DFT results

compound & case & functional & remark & energy change on moving the solute from a substitutional site in bulk Mo to the most stable segregation site [eV] \\
\hline
Ta at the Σ19 (116) symmetric tilt grain boundary about [1$\bar{1}$0] in bcc Mo & one segregated atom for every 0.61 nm² of boundary & RPBE & the same calculation in r2SCAN missed its lab check & -0.20 \\